Simulation summary

Formula  Space group  Case  Functional  Remark  EA [eV]
K₂CuNbSe₄ (potassium copper niobium selenide)  Fddd  (010) surface, d_slab = 10.0 Å  HISS  -  3.40
RbMgBi intermetallic  P4/nmm  (100) surface, d_slab = 12.4 Å  LDA  -  3.34
EuAl₂Ge₂ (europium aluminum germanide)  P3̄m1  (112̄0) surface, d_slab = 8.4 Å  HSE06  doubtful  3.34
Hf₃PtS₈ (hafnium platinum sulfide)  -  neutral sulfur monovacancy (V_S) (site 1 of 4) in a sheet, 36-atom host supercell  HISS  -  5.64
MgSc₂MnO₆ (magnesium scandium manganese oxide)  R3̄  (112̄0) surface, d_slab = 10.5 Å  r2SCAN+rVV10  -  4.26
BeZnTe2  Cm  (010) surface, 6.2 Å film  PBEsol+D3(BJ)  -  3.57
In₃Ga₃S₂Te₄  Cm  two-dimensional crystal, 3 ML  rVV10  -  4.58
Pt₄S₃Se₅  Cm  two-dimensional crystal, 2 ML  r2SCAN+D3(BJ)-ATM  doubtful  4.29
Al₅NP₃As  Imm2  (100) surface, d_slab = 7.5 Å  PBEsol  -  4.24
Cu₂ZnSiO₄  C2/m  (010) surface, d_slab = 4.2 Å  HSE12  -  3.78
Zn3Se2Te  I-4m2  (100) surface, 6.1 Å film  HSE06  -  3.37
thallium fluoride  -  (010)-oriented film, roughly 9 Å in thickness, outermost Tl sites occupied by Cs  PBEsol  -  0.91